Compound  Symmetry  System  Method  Result
monoclinic PtSc6Se5  C2/m, no. 12  -  DFT-HSE06  density of states within about 0.4 eV of the Fermi level 0.297 states/eV per atom
CGaMo2 MAX phase  -  Pd at the Ga position (Pd_{Ga}), 1 in 8  HSE03  density of states within about 0.4 eV of the Fermi level 0.468 states/eV per atom
monoclinic Au8CaPd4  C2/m, no. 12  neutral missing Au atom (v_{Au}) (10-fold site), 26-atom cell  DFT-HSE06  density of states within about 0.4 eV of the Fermi level 0.241 states/eV per atom
hexagonal GaNZr2  P6_3/mmc, no. 194  Hf at the Zr position (Hf_{Zr}), 1 in 16  DFT-r2SCAN  density of states within about 0.4 eV of the Fermi level 0.344 states/eV per atom
IrAgCu2Al4  P3m1  neutral Al-on-Cu antisite (13-fold site), 32-atom cell  OFR2  density of states within about 0.4 eV of the Fermi level 0.241 states/eV per atom
tetragonal CoFe4Ni3  I4/mmm, no. 139  -  DFT-PBEsol  density of states within about 0.4 eV of the Fermi level 1.063 states/eV per atom; spin polarisation near the Fermi level -15.82 %; largest spin moment on one atom 2.528 μB
rhombohedral ordered ScHf0.75Zr0.25N2  R-3m, no. 166  neutral missing Sc atom (v_{Sc}) (site 2 of 2), 32-atom cell  DFT-r2SCAN  density of states within about 0.4 eV of the Fermi level 0.183 states/eV per atom
trigonal AsSn2Te  P-3m1, no. 164  -  DFT-HSE06  density of states within about 0.4 eV of the Fermi level 0.406 states/eV per atom
Nb6FeSn2  P31m  Pb substituting for Sn, 1 in 6  DFT-HSE06  density of states within about 0.4 eV of the Fermi level 0.526 states/eV per atom
cubic MgNY3  Pm-3m, no. 221  neutral Y self-interstitial (Y_{i}), 40-atom cell  r²SCAN-L  density of states within about 0.4 eV of the Fermi level 0.719 states/eV per atom
monoclinic C4Ti5V3  Cm, no. 8  neutral missing Ti atom (Va_{Ti}) (site 4 of 5), 36-atom cell  MS-B86bl  density of states within about 0.4 eV of the Fermi level 0.723 states/eV per atom
trigonal MoN4TiV2  P3m1, no. 156  neutral missing N atom (Va_{N}) (next to 3 Mo and 3 V), 32-atom cell  DFT-PBEsol  density of states within about 0.4 eV of the Fermi level 0.510 states/eV per atom
tetragonal Ag2Al6Co6CuIr  I4mm, no. 107  -  DFT (LDA)  density of states within about 0.4 eV of the Fermi level 0.888 states/eV per atom; spin polarisation near the Fermi level -43.54 %; largest spin moment on one atom 1.490 μB
hexagonal Hf2MoN3  P-6m2, no. 187  neutral N self-interstitial (N_{i}), 48-atom cell  rev-vdW-DF2  density of states within about 0.4 eV of the Fermi level 0.368 states/eV per atom
triclinic Ag2Mg13  P-1, no. 2  -  PBEsol+D3(BJ)  density of states within about 0.4 eV of the Fermi level 0.362 states/eV per atom
hexagonal GaMg14Mn  P-6m2, no. 187  -  SCAN  density of states within about 0.4 eV of the Fermi level 0.369 states/eV per atom; spin polarisation near the Fermi level -14.56 %; largest spin moment on one atom 4.127 μB